Calculated properties

Calculations on B substituting for Si at the (114)[1-10] symmetric tilt grain boundary in C11b MoSi2 (most stable site, one solute atom per 0.81 nm²) with DFT (r2SCAN) yield a minimum B-Si distance from the solute of 2.02 Å, a minimum B-Mo distance from the solute of 2.39 Å, a Bader charge of the B solute of -1.60 e and a boron solute atomic volume from Voronoi analysis of 11.5 Å3. Calculations on tetragonal-phase MoSi₂(110) / TiN(111) (Ti-terminated) coincidence interface containing interstitial B (ground-state solute site, one solute per 0.71 nm² of interface, lattice-matched at 4:9 surface cells with a 0.1° twist, TiN strained by 0.9% and 0.6%) with DFT (r2SCAN) (remark: an idealized interface, with no sites tried inside the TiN) yield a minimum B-Si distance from the solute of 1.89 Å, a minimum B-Ti distance from the solute of 2.12 Å, a minimum B-Mo distance from the solute of 2.45 Å, a Bader charge of the B solute of -2.30 e, a Hirshfeld-partitioned magnetic moment of solute B of 0.00 μ_B and a boron solute atomic volume from Voronoi analysis of 9.7 Å3. With DFT (r2SCAN), we obtain for B on the Si site at the (112)[1-10] symmetric tilt grain boundary in C11b WSi₂ (most stable site, solute coverage of 1 atom per 0.82 nm²) a minimum B-Si distance from the solute of 2.08 Å, a minimum B-W distance from the solute of 2.23 Å and a boron solute atomic volume from Voronoi analysis of 13.1 Å3. With DFT (r2SCAN), we obtain for B_Si at the CoSi₂(111)/3C-SiC(111) coincidence interface with Si termination on both sides (ground-state solute site, one solute per 1.10 nm² of interface, lattice-matched at 9:13 surface cells with a 13.9° twist, SiC strained by 1.5% and 1.5%) (remark: an idealized interface, with no sites tried inside the SiC) a minimum B-Si distance from the solute of 2.03 Å, a minimum B-Co distance from the solute of 2.27 Å, a Bader charge of the B solute of -1.01 e and a boron solute atomic volume from Voronoi analysis of 11.3 Å3.